Computed values

compound & symmetry & system & theory & remark & surface energy γ [J/m^2] \\
\hline
TaMo & P4/nmm & (100) surface, 9.6 Å film & EAM (force field) & - & 2.49 \\
VCuAl & P4/nmm & (001)-oriented surface, 8.4 Å film & r²SCAN & - & 1.84 \\
ZrNiGe & P6$_{3}$mc & (11$\bar{2}$0)-oriented surface, 8.1 Å film & r²SCAN+rVV10 & - & 2.47 \\
Mn$_{2}$CoNi & I$\bar{4}$m2 & (100)-oriented surface, 5.2 Å film & GGA-PBEsol & doubtful & 3.01 \\
YScPd2Ga2 & P-3m1 & (10-10) surface, 11.4 Å film & GGA-PBEsol & - & 1.86 \\
Y$_{2}$Au$_{2}$Bi & P4/mbm & (100)-oriented surface, 11.8 Å film & r²SCAN & - & 1.09 \\
ZrAg$_{4}$ & I4/m & (110)-oriented surface, 18.5 Å film & MACE-MPA-0 (machine-learned potential) & - & 0.97 \\
NaHgPS$_{4}$ & I$\bar{4}$ & (100)-oriented surface, 9.5 Å film & HSE & doubtful: it includes the strain energy of another functional's geometry & 0.11 \\